Calculated properties

monolayer AgLaP2Se6 in the CuInP2S6 structure, whole-cell coherent switching, frozen lattice | DFT-LDA (remark: not checked against measurements) | polarisation switching barrier 261.23 meV per 10-atom cell